DFT results

Task: estimate the DFT-r2SCAN result for Ga2AuAg5 in No. 71.
Answer: Drude plasma frequency 7.20 eV, rms Fermi velocity ⟨v_F²⟩^(1/2) 11.2 ×10⁵ m/s, figure of merit ρ0λ 11.2 ×10⁻¹⁶ Ω m², smallest intraband plasma frequency 6.66 eV, highest plasma frequency ωp in any direction 7.52 eV and figure of merit ρλ along the optimal transport axis 10.5 ×10⁻¹⁶ Ω m²

Task: estimate the DFT-r2SCAN result for UNiNaSe3 in No. 63.
Answer: Drude plasma frequency 1.39 eV, rms Fermi velocity ⟨v_F²⟩^(1/2) 2.20 ×10⁵ m/s, figure of merit ρ0λ 59.2 ×10⁻¹⁶ Ω m², smallest intraband plasma frequency 0.36 eV, highest plasma frequency ωp in any direction 2.20 eV and figure of merit ρλ along the optimal transport axis 24.3 ×10⁻¹⁶ Ω m²

Task: estimate the DFT-r2SCAN result for InTiPd2 in No. 194.
Answer: Drude plasma frequency 3.41 eV, rms Fermi velocity ⟨v_F²⟩^(1/2) 5.09 ×10⁵ m/s, figure of merit ρ0λ 22.7 ×10⁻¹⁶ Ω m², smallest intraband plasma frequency 2.48 eV, highest plasma frequency ωp in any direction 4.76 eV and figure of merit ρλ along the optimal transport axis 11.8 ×10⁻¹⁶ Ω m²

Q: What does DFT-r2SCAN give for Ga3InSr2 in No. 69?
A: The Drude plasma frequency is 3.56 eV, the rms Fermi velocity ⟨v_F²⟩^(1/2) is 5.62 ×10⁵ m/s, the figure of merit ρ0λ is 23.4 ×10⁻¹⁶ Ω m², the smallest intraband plasma frequency is 2.79 eV, the highest plasma frequency ωp in any direction is 3.90 eV and the figure of merit ρλ along the optimal transport axis is 20.0 ×10⁻¹⁶ Ω m².

Q: What does DFT-r2SCAN give for MgAuGa3 in P21/m?
A: The Drude plasma frequency is 5.63 eV, the rms Fermi velocity ⟨v_F²⟩^(1/2) is 9.00 ×10⁵ m/s, the figure of merit ρ0λ is 15.1 ×10⁻¹⁶ Ω m², the smallest intraband plasma frequency is 4.46 eV, the highest plasma frequency ωp in any direction is 6.35 eV and the figure of merit ρλ along the optimal transport axis is 12.1 ×10⁻¹⁶ Ω m².

Task: estimate the DFT-r2SCAN result for Zn9Co2Y in No. 141.
Answer: Drude plasma frequency 2.73 eV, rms Fermi velocity ⟨v_F²⟩^(1/2) 3.43 ×10⁵ m/s, figure of merit ρ0λ 25.1 ×10⁻¹⁶ Ω m², smallest intraband plasma frequency 2.70 eV, highest plasma frequency ωp in any direction 2.79 eV and figure of merit ρλ along the optimal transport axis 24.8 ×10⁻¹⁶ Ω m²

Task: estimate the DFT-r2SCAN result for LaFeSi2 in R-3m.
Answer: Drude plasma frequency 2.99 eV, rms Fermi velocity ⟨v_F²⟩^(1/2) 3.60 ×10⁵ m/s, figure of merit ρ0λ 21.2 ×10⁻¹⁶ Ω m², smallest intraband plasma frequency 2.14 eV, highest plasma frequency ωp in any direction 3.34 eV and figure of merit ρλ along the optimal transport axis 17.5 ×10⁻¹⁶ Ω m²

Task: estimate the DFT-r2SCAN result for Sr3Mg2Sn4 in C2/m.
Answer: Drude plasma frequency 2.21 eV, rms Fermi velocity ⟨v_F²⟩^(1/2) 5.18 ×10⁵ m/s, figure of merit ρ0λ 54.3 ×10⁻¹⁶ Ω m², smallest intraband plasma frequency 1.54 eV, highest plasma frequency ωp in any direction 2.64 eV and figure of merit ρλ along the optimal transport axis 40.9 ×10⁻¹⁶ Ω m²

Q: What does r²SCAN+rVV10 give for YLaTe2 in No. 166?
A: The Drude plasma frequency is 5.03 eV, the rms Fermi velocity ⟨v_F²⟩^(1/2) is 6.97 ×10⁵ m/s, the figure of merit ρ0λ is 14.4 ×10⁻¹⁶ Ω m², the smallest intraband plasma frequency is 4.95 eV, the highest plasma frequency ωp in any direction is 5.18 eV and the figure of merit ρλ along the optimal transport axis is 13.6 ×10⁻¹⁶ Ω m².

Task: estimate the DFT-r2SCAN result for Ru2TiY in No. 123.
Answer: Drude plasma frequency 5.62 eV, rms Fermi velocity ⟨v_F²⟩^(1/2) 7.09 ×10⁵ m/s, figure of merit ρ0λ 11.5 ×10⁻¹⁶ Ω m², smallest intraband plasma frequency 5.46 eV, highest plasma frequency ωp in any direction 5.69 eV and figure of merit ρλ along the optimal transport axis 11.2 ×10⁻¹⁶ Ω m²

Q: What does DFT-r2SCAN give for AlZnAg2 in No. 25?
A: The Drude plasma frequency is 7.69 eV, the rms Fermi velocity ⟨v_F²⟩^(1/2) is 11.8 ×10⁵ m/s, the figure of merit ρ0λ is 10.2 ×10⁻¹⁶ Ω m², the smallest intraband plasma frequency is 7.19 eV, the highest plasma frequency ωp in any direction is 8.34 eV and the figure of merit ρλ along the optimal transport axis is 8.87 ×10⁻¹⁶ Ω m².

Task: estimate the DFT-r2SCAN result for Pd4Ti3 in No. 148.
Answer: Drude plasma frequency 2.47 eV, rms Fermi velocity ⟨v_F²⟩^(1/2) 2.18 ×10⁵ m/s, figure of merit ρ0λ 18.8 ×10⁻¹⁶ Ω m², smallest intraband plasma frequency 2.18 eV, highest plasma frequency ωp in any direction 2.97 eV and figure of merit ρλ along the optimal transport axis 13.8 ×10⁻¹⁶ Ω m²

Task: estimate the DFT-r2SCAN result for AgPd in No. 12.
Answer: Drude plasma frequency 5.49 eV, rms Fermi velocity ⟨v_F²⟩^(1/2) 7.52 ×10⁵ m/s, figure of merit ρ0λ 13.3 ×10⁻¹⁶ Ω m², smallest intraband plasma frequency 4.78 eV, highest plasma frequency ωp in any direction 6.00 eV and figure of merit ρλ along the optimal transport axis 10.8 ×10⁻¹⁶ Ω m²

Q: What does DFT-r2SCAN give for SnSiP3 in No. 62?
A: The Drude plasma frequency is 3.08 eV, the rms Fermi velocity ⟨v_F²⟩^(1/2) is 5.43 ×10⁵ m/s, the figure of merit ρ0λ is 31.6 ×10⁻¹⁶ Ω m², the smallest intraband plasma frequency is 2.64 eV, the highest plasma frequency ωp in any direction is 3.45 eV and the figure of merit ρλ along the optimal transport axis is 24.6 ×10⁻¹⁶ Ω m².

Task: estimate the DFT-r2SCAN result for SrCo2Ge2 in I4/mmm.
Answer: Drude plasma frequency 3.08 eV, rms Fermi velocity ⟨v_F²⟩^(1/2) 4.89 ×10⁵ m/s, figure of merit ρ0λ 26.1 ×10⁻¹⁶ Ω m², smallest intraband plasma frequency 2.73 eV, highest plasma frequency ωp in any direction 3.70 eV and figure of merit ρλ along the optimal transport axis 19.8 ×10⁻¹⁶ Ω m²

Q: What does DFT-r2SCAN give for Mg5InGa in P4/mmm?
A: The Drude plasma frequency is 6.15 eV, the rms Fermi velocity ⟨v_F²⟩^(1/2) is 10.1 ×10⁵ m/s, the figure of merit ρ0λ is 14.0 ×10⁻¹⁶ Ω m², the smallest intraband plasma frequency is 6.05 eV, the highest plasma frequency ωp in any direction is 6.34 eV and the figure of merit ρλ along the optimal transport axis is 13.2 ×10⁻¹⁶ Ω m².